DFT results

AsCsCuO₄ in C2/m, No. 12 by r2SCAN+U -> V/N 18 Å³/atom